Compound & Symmetry & Case & Functional & Calculated energy gap [eV] \\
\hline
NbOBrI2 & C2/m & -0.5% biaxial strain in the (010) plane & HSE06+D3(BJ) & 1.4 \\
Ta7W5 & Cmmm & - & SOGGA11 & 0.0 \\